DFT results

MACE-MPA-0 (machine-learned potential) predicts that trigonal In3BP3As in P3m1 has an elastic constant C11 of 19.09 GPa, an elastic constant C12 of 128.5 GPa, an elastic constant C13 of 46.25 GPa, an elastic constant C33 of 138.0 GPa and an elastic constant C44 of 13.49 GPa.
PET-OMat-S (machine-learned potential) predicts that cubic Cu-Pt-Ag-Al compound CuPtAgAl in F-43m (remark: doubtful: the cell is unstable against strain in DFT) has an elastic constant C11 of 115.1 GPa, an elastic constant C12 of 158.0 GPa and an elastic constant C44 of 44.87 GPa.
SevenNet-l3i5 (machine-learned potential) gives trigonal K2RuCl6 (potassium hexachlororuthenate(IV)) in P-3m1 (remark: doubtful: it relaxed to a cell whose proportions differ from the given one's by over 8%) an elastic constant C11 of 24.24 GPa, an elastic constant C12 of 10.36 GPa, an elastic constant C13 of 3.34 GPa, an elastic constant C33 of 8.43 GPa and an elastic constant C44 of -0.44 GPa.
DFT (PBEsol) predicts that cubic Ni (nickel) in Pm-3n (remark: doubtful: the cell is unstable against strain in DFT) has an elastic constant C11 of 411.4 GPa, an elastic constant C12 of 122.8 GPa and an elastic constant C44 of -37.71 GPa.
DFT (PBEsol) gives tetragonal lithium aluminum hydride (Li2AlH5) in P4/mmm (remark: doubtful: the cell is unstable against strain in DFT) an elastic constant C11 of 67.83 GPa, an elastic constant C12 of -2.57 GPa, an elastic constant C13 of 5.51 GPa, an elastic constant C33 of 114.1 GPa and an elastic constant C44 of -61.58 GPa.
SevenNet-l3i5 (machine-learned potential) gives Co4PtSi5 in P4/m an elastic constant C11 of 233.7 GPa, an elastic constant C12 of 232.0 GPa, an elastic constant C13 of 160.3 GPa, an elastic constant C33 of 290.9 GPa and an elastic constant C44 of -81.81 GPa.
PET-OMAD-S (machine-learned potential) predicts that Au2In2Bi in P3m1 has an elastic constant C11 of 75.17 GPa, an elastic constant C12 of 74.15 GPa, an elastic constant C13 of 54.70 GPa, an elastic constant C33 of 71.95 GPa and an elastic constant C44 of 11.76 GPa.
MACE-MPA-0 (machine-learned potential) predicts that cubic manganese gold cobalt germanide (MnAuCoGe) in F-43m (remark: doubtful: the cell is unstable against strain in DFT) has an elastic constant C11 of 106.7 GPa, an elastic constant C12 of 151.1 GPa and an elastic constant C44 of 31.40 GPa.
optB88-vdW predicts that cubic Zr-Pd-Au-Pb compound ZrPdAuPb in F-43m (remark: doubtful: the cell is unstable against strain in DFT) has an elastic constant C11 of 116.9 GPa, an elastic constant C12 of 124.1 GPa and an elastic constant C44 of 40.90 GPa.
PET-OMat-S (machine-learned potential) gives rhombohedral Sc4NiZnAlGa in R3m an elastic constant C11 of 99.40 GPa, an elastic constant C12 of 108.7 GPa, an elastic constant C13 of 44.97 GPa, an elastic constant C33 of 132.1 GPa and an elastic constant C44 of 9.65 GPa.
vdW-DF3-opt2 predicts that cubic SiH4 (monosilane) in I-43m has an elastic constant C11 of 4.57 GPa, an elastic constant C12 of 4.42 GPa and an elastic constant C44 of 6.07 GPa.
r2SCAN meta-GGA predicts that Rb4NaInLi2Te4 in I-42m has an elastic constant C11 of 30.10 GPa, an elastic constant C12 of 9.30 GPa, an elastic constant C13 of 13.91 GPa, an elastic constant C33 of 25.40 GPa and an elastic constant C44 of -2.16 GPa.
PET-MAD-S 1.6 (machine-learned potential) predicts that tetragonal Cs2I3BrF2 in I4mm has an elastic constant C11 of 19.45 GPa, an elastic constant C12 of 9.92 GPa, an elastic constant C13 of 7.99 GPa, an elastic constant C33 of 57.75 GPa and an elastic constant C44 of 0.23 GPa.
PET-MAD-S 1.6+D3(BJ) (machine-learned potential) predicts that tetragonal CClN in P4/nmm has an elastic constant C11 of 8.41 GPa, an elastic constant C12 of 9.04 GPa, an elastic constant C13 of 1.31 GPa, an elastic constant C33 of 59.12 GPa and an elastic constant C44 of 2.76 GPa.
r2SCAN meta-GGA gives cubic FeN (iron mononitride) in F-43m (on the lattice of ZnN) (remark: doubtful: the run may have ended in a false, metastable or unconverged electronic or spin state) an elastic constant C11 of -406.4 GPa and an elastic constant C12 of -494.5 GPa.
PET-MAD-S 1.6 (machine-learned potential) predicts that cubic cesium lutetium fluoride (Cs3LuF6) in Fm-3m has an elastic constant C11 of 72.85 GPa, an elastic constant C12 of 12.02 GPa and an elastic constant C44 of -6.91 GPa.
PET-OMat-S+D3(BJ) (machine-learned potential) predicts that tetragonal sodium manganese tin sulfide (Na2MnSnS4) in I-4 (remark: doubtful: it relaxed to a cell whose proportions differ from the given one's by over 8%) has an elastic constant C11 of 67.65 GPa, an elastic constant C12 of 32.33 GPa, an elastic constant C13 of 28.30 GPa, an elastic constant C33 of 20.11 GPa, an elastic constant C44 of 14.06 GPa and a highest zone-centre vibration of the computed cell of 345.5 cm⁻¹.
EAM (force field) gives rhombohedral Ni-Au-Al compound Ni2AuAl4 in R-3m an elastic constant C11 of 99.59 GPa, an elastic constant C12 of 103.4 GPa, an elastic constant C13 of 88.34 GPa, an elastic constant C33 of 100.7 GPa and an elastic constant C44 of 26.83 GPa.
MACE-MPA-0 (machine-learned potential) predicts that TlYbS2 in P63/mmc (remark: doubtful: it relaxed to a cell whose proportions differ from the given one's by over 8%) has an elastic constant C11 of 66.12 GPa, an elastic constant C12 of 31.64 GPa, an elastic constant C13 of 30.38 GPa, an elastic constant C33 of 74.29 GPa and an elastic constant C44 of -1.68 GPa.
r2SCAN meta-GGA gives NbCuCo in P63/mmc (remark: doubtful: the cell is unstable against strain in DFT) an elastic constant C11 of 209.5 GPa, an elastic constant C12 of 261.7 GPa, an elastic constant C13 of 154.4 GPa, an elastic constant C33 of 300.6 GPa and an elastic constant C44 of 42.38 GPa.
SevenNet-l3i5 (machine-learned potential) predicts that cubic Mo-Co-Al compound MoCo2Al in Fm-3m has an elastic constant C11 of 176.6 GPa, an elastic constant C12 of 215.9 GPa and an elastic constant C44 of 75.87 GPa.
PET-OMat-S (machine-learned potential) gives rhombohedral MgGeN2 (magnesium germanium nitride) in R-3m an elastic constant C11 of 85.38 GPa, an elastic constant C12 of 75.37 GPa, an elastic constant C13 of 52.42 GPa, an elastic constant C33 of 297.1 GPa, an elastic constant C44 of -231.1 GPa and a highest zone-centre vibration of the computed cell of 990.2 cm⁻¹.
PET-OMat-S (machine-learned potential) predicts that rhombohedral Hf-In compound Hf3In2 in R-3m has an elastic constant C11 of 168.5 GPa, an elastic constant C12 of 89.08 GPa, an elastic constant C13 of 58.69 GPa, an elastic constant C33 of 194.9 GPa and an elastic constant C44 of 42.33 GPa.
PET-OMat-S (machine-learned potential) predicts that PdIr3Ge2 in P-6m2 has an elastic constant C11 of 259.4 GPa, an elastic constant C12 of 329.3 GPa, an elastic constant C13 of 134.2 GPa, an elastic constant C33 of 350.1 GPa and an elastic constant C44 of 55.76 GPa.
DFT (PBEsol) predicts that rhombohedral CsBrF2 in R-3m has an elastic constant C11 of 19.21 GPa, an elastic constant C12 of 11.90 GPa, an elastic constant C13 of 11.09 GPa, an elastic constant C33 of 15.16 GPa and an elastic constant C44 of -0.97 GPa.
SevenNet-0 (machine-learned potential) predicts that tetragonal barium lanthanum oxide (Ba2La2O5) in P4/mmm has an elastic constant C11 of 96.16 GPa, an elastic constant C12 of 115.5 GPa, an elastic constant C13 of 49.69 GPa, an elastic constant C33 of 74.31 GPa and an elastic constant C44 of 20.72 GPa.
DFT (PBEsol) predicts that trigonal calcium mercury oxide (Ca2HgO3) in P-3m1 (remark: doubtful: the cell is unstable against strain in DFT) has an elastic constant C11 of 183.4 GPa, an elastic constant C12 of 99.65 GPa, an elastic constant C13 of 82.48 GPa, an elastic constant C33 of 179.5 GPa and an elastic constant C44 of -38.12 GPa.
PET-OMat-S (machine-learned potential) predicts that cubic Hf-Co-Mg compound Hf2CoMg in F-43m has an elastic constant C11 of 88.54 GPa, an elastic constant C12 of 93.25 GPa and an elastic constant C44 of -6.82 GPa.
DFT (PBEsol) gives tetragonal potassium indium selenide (KInSe2) in I-42d (remark: doubtful: the cell is unstable against strain in DFT) an elastic constant C11 of 53.54 GPa, an elastic constant C12 of 21.36 GPa, an elastic constant C13 of 15.68 GPa, an elastic constant C33 of 15.87 GPa and an elastic constant C44 of 8.49 GPa.
DFT (PBEsol) gives hexagonal rubidium lithium tungsten oxide (RbLiWO4) in P63 (remark: doubtful: the cell is unstable against strain in DFT) an elastic constant C11 of 35.95 GPa, an elastic constant C12 of 14.80 GPa, an elastic constant C13 of 13.57 GPa, an elastic constant C33 of 52.30 GPa and an elastic constant C44 of -20.91 GPa.
PET-OMat-S (machine-learned potential) gives tetragonal Hf-Nb-In compound HfNb2In in P4/mmm (remark: doubtful: the cell is unstable against strain in DFT) an elastic constant C11 of 141.9 GPa, an elastic constant C12 of 167.1 GPa, an elastic constant C13 of 102.2 GPa, an elastic constant C33 of 173.0 GPa and an elastic constant C44 of 54.57 GPa.
r2SCAN meta-GGA predicts that hexagonal ordered W0.5Mo0.5N in P-6m2 (on the lattice of NbMoN2) (remark: doubtful: the result may have an error that comes from the set-up or the analysis) has an elastic constant C11 of 566.9 GPa, an elastic constant C12 of 161.7 GPa, an elastic constant C13 of 220.3 GPa and an elastic constant C33 of 646.4 GPa.